Calculated properties

Task: estimate the r2SCAN result for NbSn (C2/m) (spin-unpolarized).
Answer: E$_{f}$ -0.09 eV per atom

Task: estimate the r²SCAN+D4 result for Sb$_{2}$S (P$\bar{3}$m1).
Answer: E$_{f}$ -0.11 eV per atom

Task: estimate the r²SCAN+rVV10 result for Pd$_{3}$InAs$_{3}$ (P6$_{3}$/mmc).
Answer: E$_{f}$ -0.20 eV per atom

Q: What does r2SCAN give for ordered Sn$_{0.375}$Ge$_{0.625}$ (P$\bar{1}$)?
A: The E$_{f}$ is 0.04 eV per atom.

Task: estimate the r2SCAN result for Zr2SiO6 (P21/c).
Answer: E$_{f}$ -3.45 eV per atom

Q: What does r²SCAN+rVV10 give for CoGeS$_{4}$ (P2/m)?
A: The E$_{f}$ is -0.31 eV per atom.

Task: estimate the r2SCAN result for SrMg$_{2}$O$_{3}$ (Pmmn).
Answer: E$_{f}$ -2.88 eV per atom

Task: estimate the r2SCAN result for La$_{2}$CoN$_{3}$ (Immm).
Answer: E$_{f}$ -1.06 eV per atom

Task: estimate the r²SCAN+rVV10 result for Hf$_{2}$S$_{5}$ (C2/m).
Answer: E$_{f}$ -1.55 eV per atom

Task: estimate the r2SCAN result for SrAuSnF7 (Cmme).
Answer: E$_{f}$ -2.73 eV per atom

Q: What does r2SCAN give for HfRuPo (F$\bar{4}$3m)?
A: The E$_{f}$ is -0.41 eV per atom.

Task: estimate the r2SCAN result for Mn$_{2}$CoGeN (P4/mmm).
Answer: E$_{f}$ -0.23 eV per atom